DFT results

Calculations on Hg₃Se₂S (space group Cc) with DFT-HSE06 yield a calculated band gap of 0.00 eV.

With DFT-HSE06, we obtain for Nd3InS6 (space group Pnnm) (remark: 4f levels left out) a calculated band gap of 1.70 eV.